Calculated properties

At the r2SCAN level, CaPuIrO6 (space group P-31c) shows a separation of the two highest valence bands in the VBM spin channel of 0.26 eV.
At the r²SCAN+rVV10 level, MnIn2Zr2Se6 (space group C2/m, monoclinic) shows a separation of the two highest valence bands in the VBM spin channel of 0.56 eV.
At the r²SCAN+rVV10 level, Rb2HgAuI6 (space group C2/m, monoclinic) shows a separation of the two highest valence bands in the VBM spin channel of 0.94 eV.
At the r2SCAN level, Li3MnAmN3 (space group R-3, rhombohedral) shows a separation of the two highest valence bands in the VBM spin channel of 0.11 eV.